Q: What does r²SCAN+U give for orthorhombic ZnFeO2 (space group Pmc21)?
A: The calculated density is 5.22 g/cm^3 and the energy above the lowest-energy combination of other phases is 44 meV per atom.

Task: estimate the DFT-r2SCAN result for orthorhombic Nb6IrSi (space group Pmna).
Answer: calculated density 9.62 g/cm^3, energy above the lowest-energy combination of other phases 41 meV per atom, cohesive energy E_c 6.75 eV per atom and density of states at the Fermi energy 0.72 per eV per atom

As measured, BaNb2O6 (orthorhombic) has a density of 5.44 g/cm³ (298 K).
Q: What does DFT-r2SCAN give for orthorhombic BaNb2O6 (space group Amm2)?
A: The calculated density is 5.38 g/cm^3, the energy above the lowest-energy combination of other phases is 63 meV per atom and the cohesive energy E_c is 6.61 eV per atom.

Task: estimate the DFT-r2SCAN result for MgIn2O4 (space group P4122).
Answer: calculated density 6.03 g/cm^3, energy above the lowest-energy combination of other phases 27 meV per atom and cohesive energy E_c 4.70 eV per atom

Q: What does optB86b-vdW give for orthorhombic W2SiS6 (space group Aem2)?
A: The calculated density is 4.79 g/cm^3 and the energy above the lowest-energy combination of other phases is 31 meV per atom.

Task: estimate the DFT-r2SCAN result for rhombohedral LiSbTeSe (space group R3m).
Answer: calculated density 5.32 g/cm^3, energy above the lowest-energy combination of other phases 55 meV per atom and cohesive energy E_c 2.83 eV per atom

Q: What does DFT-r2SCAN give for triclinic MgZr4N6 (space group P-1)?
A: The calculated density is 5.55 g/cm^3, the energy above the lowest-energy combination of other phases is 23 meV per atom and the cohesive energy E_c is 6.55 eV per atom.

Q: What does DFT-r2SCAN give for monoclinic LiAlSi7As2 (space group C2/m)?
A: The calculated density is 2.75 g/cm^3, the energy above the lowest-energy combination of other phases is 39 meV per atom and the cohesive energy E_c is 4.16 eV per atom.

Q: What does DFT-r2SCAN give for ScV4C4H (space group I4/m)?
A: The calculated density is 5.20 g/cm^3, the energy above the lowest-energy combination of other phases is 35 meV per atom, the cohesive energy E_c is 6.19 eV per atom and the density of states at the Fermi energy is 0.40 per eV per atom.

Task: estimate the r²SCAN+U result for rhombohedral GeV(BO3)2 (space group R-3).
Answer: calculated density 4.46 g/cm^3 and energy above the lowest-energy combination of other phases 38 meV per atom

Q: What does DFT-r2SCAN give for K6Ta3Nb3O12(BO3)4 (space group P-62m)?
A: The calculated density is 4.69 g/cm^3 and the cohesive energy E_c is 6.34 eV per atom.

Q: What does DFT-r2SCAN give for orthorhombic Lu3Sc4MgIr8 (space group Pmmm)?
A: The calculated density is 13.79 g/cm^3, the energy above the lowest-energy combination of other phases is 11 meV per atom, the cohesive energy E_c is 6.48 eV per atom and the density of states at the Fermi energy is 0.18 per eV per atom.